MoCl₅ on Si(100)-(2×1) with each dimer atom capped by a single Cl, molecular adsorbate, areal density 0.85 nm⁻² by r2SCAN+rVV10 -> closest nonbonded contact between adsorbate Mo and surface Cl 4.05 Å, largest change in d(Mo–Cl) from the free to the adsorbed molecule 0.006 Å
MoO₂Cl₂ on chlorine-terminated monoclinic HfO₂(1̄11) with terminal and bridging Cl densities of 2.3 and 6.9 per nm², molecular adsorbate, areal density 0.76 nm⁻² by r2SCAN+rVV10 -> closest nonbonded contact between adsorbate Mo and surface Cl 3.36 Å, largest change in d(Mo–O) from the free to the adsorbed molecule 0.009 Å, largest change in d(Mo–Cl) from the free to the adsorbed molecule 0.005 Å